First-principles data

According to transition-state theory on rev-vdW-DF2//r2SCAN+rVV10, the reaction Ru(tmm)(CO)3 → Ru(tmm)(CO)2* + CO* (Ru(tmm)(CO)3 = tricarbonyl(trimethylenemethane)ruthenium) at a full inhibitor layer of acetone (bound by acetone → C3H5O* + ½ H2; 4.4 per nm²), less one molecule per cell, on bare ruthenium(0001) (supercell area 1.57 nm², p_gas = 10 Pa) (remark: not checked against measurements; a lower path may exist; from a constrained structure, not a true saddle; the inhibitors move aside, over an unknown barrier; the rate leaves out the wait in a deeper state, so may be far too fast; the top may be a constrained point on the way into the layer; with estimated vibrations) has a log10 of the net rate per site in s⁻¹, ignoring competing reactions (150 °C) of -3.6, a log10 of the net rate per site in s⁻¹, ignoring competing reactions (250 °C) of -3.1 and a log10 of the net rate per site in s⁻¹, ignoring competing reactions (350 °C) of -2.7.
According to transition-state theory on optB88-vdW//r2SCAN+rVV10, the reaction OMe* + RuO4 → RuO4(OMe)* (bound by one of its O in the place of that OMe) on α-cristobalite SiO2(101) with a surface OCH3 density of 4.9 nm⁻² (supercell area 1.63 nm², p_gas = 10 Pa) (remark: r2SCAN+rVV10 missed its lab check on sticking probabilities; the product can fall back, so it assumes a further step that takes 1 s; with estimated vibrations) has a log10 of the net rate per site in s⁻¹, ignoring competing reactions (150 °C) of -21.0, a log10 of the net rate per site in s⁻¹, ignoring competing reactions (250 °C) of -19.6, a log10 of the net rate per site in s⁻¹, ignoring competing reactions (350 °C) of -18.6 and a log10 of the net rate per site in s⁻¹, ignoring competing reactions (450 °C) of -17.9.
At the transition-state theory on rev-vdW-DF2//r2SCAN+rVV10 level, the reaction O-H* + HfCl4 → O-HfCl3* + HCl at a full inhibitor layer of 1,2-ethanedithiol (bound by ethanedithiol + OH* → C2H5S2* + H2O; 3.3 per nm²), less one molecule per cell, on amorphous HfO2 surface bearing 6.7 OH groups per nm² (supercell area 1.19 nm², p_gas = 10 Pa) (remark: not checked against measurements; an unconfirmed saddle; one patch of a glass that a learned potential made; with estimated vibrations) shows a log10 of the net rate per site in s⁻¹, ignoring competing reactions (150 °C) of 2.2, a log10 of the net rate per site in s⁻¹, ignoring competing reactions (250 °C) of 1.7 and a log10 of the net rate per site in s⁻¹, ignoring competing reactions (350 °C) of 1.3.
At the transition-state theory on optB88-vdW//r2SCAN+rVV10 level, the reaction Mn(iPr-amd)2 → Mn(iPr-amd)* + iPr-amd* (Mn(iPr-amd)2 = bis(N,N'-diisopropylacetamidinato)manganese) at a full inhibitor layer of aniline (bound by aniline → C6H6N* + ½ H2; 4.5 per nm²), less one molecule per cell, on clean (100)-oriented TiN surface (supercell area 1.78 nm², p_gas = 10 Pa) (remark: not checked against measurements; a surface atom is drawn up, over an unknown barrier; from a constrained structure, not a true saddle; the final products' energy is unknown; the top may be a constrained point on the way into the layer; with estimated vibrations) shows a log10 of the net rate per site in s⁻¹, ignoring competing reactions (150 °C) of -48.4, a log10 of the net rate per site in s⁻¹, ignoring competing reactions (250 °C) of -40.1 and a log10 of the net rate per site in s⁻¹, ignoring competing reactions (350 °C) of -34.4.